First-principles data

[LAK] Mn2Ni3Co [No. 156]: net magnetization = 1.82 μB per atom
[evGW0@r2SCAN] CdCN2 [R-3m], +0.5% biaxial strain in the (0001) plane: theoretical minimum vertical band gap = 4.060 eV